At the rVV10 level, SbB₃N₄ (P-6m2) shows an electronic density of states near the Fermi level (within about 0.2 eV) of 0.309 states/eV per atom.

According to DFT-PBEsol, PbSn (R-3m) (+3% biaxial strain in the (10-10) plane) has an average volume per atom of 28.8 Å³ per atom.